DFT results

Compound & Space group & Method & Surface energy γ [J/m²] \\
\hline
Lu3Zr2Bi3(11-22) surface & P63/mcm, hexagonal & r²SCAN+rVV10 & 1.30 \\